With WC, we obtain for cubic CaPbO3 [Pm-3m] (remark: doubtful) an electronic density of states near the Fermi level (within about 0.2 eV) of 0.123 states/eV per atom.
With PBEsol+SOC, we obtain for cubic Li2PdAg [Fm-3m] an electronic density of states near the Fermi level (within about 0.2 eV) of 0.240 states/eV per atom and an average Fermi velocity of 9.632 10⁵ m/s.
With PBEsol+D3(BJ), we obtain for fluorite-type Al2Cu an electronic density of states near the Fermi level (within about 0.2 eV) of 0.275 states/eV per atom and an average Fermi velocity of 11.51 10⁵ m/s.
Calculations on hcp Mg [P63/mmc] (at 3 GPa) with DFT-PBE (remark: doubtful) yield an electronic density of states near the Fermi level (within about 0.2 eV) of 0.348 states/eV per atom.
Calculations on hexagonal TaSnS4 [P-6m2] with SCAN yield an electronic density of states near the Fermi level (within about 0.2 eV) of 0.441 states/eV per atom.
With DFT-PBEsol, we obtain for tetragonal GdCoAgB2 [I-4m2] (under 4 GPa pressure) an electronic density of states near the Fermi level (within about 0.2 eV) of 0.731 states/eV per atom, a DOS spin polarization near EF of -7.33 % and a highest spin magnetic moment among all atomic sites of 6.815 μ_B.
With DFT-PBE, we obtain for orthorhombic ZrNb3Si4 [Pmmm] (remark: doubtful) an electronic density of states near the Fermi level (within about 0.2 eV) of 0.487 states/eV per atom.
Calculations on Cd3S2Se [I4/mmm] with DFT-PBEsol (remark: doubtful) yield an electronic density of states near the Fermi level (within about 0.2 eV) of 0.095 states/eV per atom.
With DFT-PBE, we obtain for trigonal PtBi2 [P31m] an electronic density of states near the Fermi level (within about 0.2 eV) of 0.405 states/eV per atom.
With LDA (VWN), we obtain for monoclinic Ta3W2Ru5 [P2/m] (under 12 GPa pressure) an electronic density of states near the Fermi level (within about 0.2 eV) of 0.613 states/eV per atom.
Calculations on trigonal TaMoSe2Te2 [P3m1] with DFT (r2SCAN) yield an electronic density of states near the Fermi level (within about 0.2 eV) of 0.467 states/eV per atom.
Calculations on Zr2FeBiTe2 [P-4m2] (-3% biaxial strain in the (001) plane) with DFT-PBEsol yield an electronic density of states near the Fermi level (within about 0.2 eV) of 0.870 states/eV per atom, a DOS spin polarization near EF of -8.79 %, a highest spin magnetic moment among all atomic sites of 2.339 μ_B, a strain energy of 21.21 meV atom⁻¹ and a direction-averaged in-plane stress σip (positive for tension) of -5.404 GPa.
With DFT (r2SCAN), we obtain for rhombohedral Fe3SO6 [R3] (under 5 GPa pressure) an electronic density of states near the Fermi level (within about 0.2 eV) of 0.502 states/eV per atom, a DOS spin polarization near EF of -82.93 % and a highest spin magnetic moment among all atomic sites of 3.843 μ_B.
With DFT-PBEsol, we obtain for NbW [Pm-3m] an electronic density of states near the Fermi level (within about 0.2 eV) of 0.567 states/eV per atom, an average Fermi velocity of 8.422 10⁵ m/s, a polycrystalline shear modulus in the Voigt-Reuss-Hill approximation of 88.21 GPa, an E_Hill of 236.9 GPa and a total energy with respect to the Cmmm structure of 4.60 meV atom⁻¹.
With DFT (r2SCAN), we obtain for Co3PdSi4 [R3] (-1% biaxial strain in the (10-10) plane) an electronic density of states near the Fermi level (within about 0.2 eV) of 0.401 states/eV per atom.
Calculations on hexagonal TiNbAlC [P6_3mc] with optB88-vdW yield an electronic density of states near the Fermi level (within about 0.2 eV) of 0.348 states/eV per atom.